1. NiPbC2O6 in R-3m, pressurized to 2.5 GPa: DFT (PBEsol) reciprocal of the direction-averaged inverse hole effective mass 3.014 m0, maximum local spin moment 1.595 μ_B
2. SnInO3 in P-31m, under biaxial strain of -2.4% in the (0001) plane, other dimensions fixed: mTASK median optical excitation energy 8.887 eV
3. C9H8INO2S in P-1, at 1.5 GPa: HSE06+D3(BJ) calculated E_g^dir 3.772 eV
4. InPdLa in P-6m2: AM05 formation enthalpy -0.7 eV atom⁻¹
5. Nb2VCN2 in P-3m1: MACE-MPA-0 (machine-learned potential) bulk elastic modulus 273 GPa
6. Au2AgSn4 in R-3m, on the lattice of Pt2AgSn4: DFT (r2SCAN) DOS near E_F (about ±0.2 eV) 0.363 states/eV per atom
7. TlH2N in P21/m, +1.5% (001) biaxial strain: hybrid DFT (HSE06) (remark: doubtful: a label or description may not fit the structure that was computed) calculated E_g^dir 1.904 eV
8. BaBF5 in Pmn21, +0.5% (001) biaxial strain: PET-OMat-S+D3(BJ) (machine-learned potential) strain energy E_s 0.183 meV/atom, ⟨σ_∥⟩ (tension positive) 0.414 GPa
9. Hf3Te4 in R-3m: vdW-DF-cx calculated electronic band gap 0.0 eV
10. Al2BiLaO6 in P-3m1: MS0 calculated E_g^dir 2.885 eV
11. GaHg2AgTe4 in I-4: DFT (PBEsol) (remark: without LO-TO splitting) maximum zone-center phonon frequency (no LO-TO splitting) 199 cm-1
12. NbIr2Al3 in P4/mmm, on the lattice of NbNi2Al3: DFT (PBEsol) DOS near E_F (about ±0.2 eV) 0.218 states/eV per atom, G_H 144.1 GPa, aggregate Young's modulus Y (VRH) 370.7 GPa, stiffness matrix element C11 528.0 GPa, stiffness matrix element C12 169.9 GPa, stiffness matrix element C13 217.2 GPa